When LiThNS (P4/nmm) is calculated with r2SCAN, the average Bader volume per Li atom is 3.4 Å^3, the average Bader volume per Th atom is 20.5 Å^3, the average Bader volume per N atom is 13.3 Å^3 and the average Bader volume per S atom is 33.3 Å^3.

When SrLa2Ru (R3m) is calculated with r2SCAN, the ε2 at 3 eV excluding the intraband (Drude) term is 12 and the ε2 at 5 eV excluding the intraband (Drude) term is 3.6.

We ran r2SCAN on La₄InBi (C2/c) and found that its B0 is 37 GPa.

When MgV₂Pt₉ (P4/mmm) is calculated with r2SCAN, the unsigned quadrupole coupling constant (QCC) of V is 3.63 MHz and the maximum vanadium nuclear quadrupole resonance (NQR) frequency is 0.778 MHz.